Computed values

A silicon interstitial defect (Si_i) in β-gallium oxide [C2/m, no. 12] (charge state +4) was studied in DFT-PBEsol, where its dNN(Si–O) equals 1.63 Å and its d(Si–O) for the 2nd–4th nearest O atoms equals 1.67 Å.